Calculated properties

Compound; Case; Functional; Remark; Result
(001)-oriented ferroelectric PbZr0.5Ti0.5O3 film (P4mm) sandwiched between short-circuited cobalt-terminated CoAl(001) electrodes; 17 cation planes thick, ending in PbO, ordered alloy, CsCl-type CoAl strained to fit the film, abrupt single-domain model; spin-polarized r²SCAN+rVV10 on geometries relaxed without spin; "the same calculation in HSE06 missed its lab check; sensitive to spin"; "n-type Schottky barrier with polarisation pointing away from the interface 0.81 eV; electron Schottky barrier height with polarization pointing toward the interface 0.55 eV; Schottky barrier for holes ΦBp (P away from the contact) 2.00 eV; hole barrier height for polarization directed toward the interface 2.25 eV"
gaseous GeFBr2; name: dibromofluorogermyl radical; binary-encounter-Bethe (BEB) theory on Hartree-Fock orbitals with an ωB97M-V threshold; this method missed its lab check; total electron-impact ionization cross section at the peak 11.1 Å²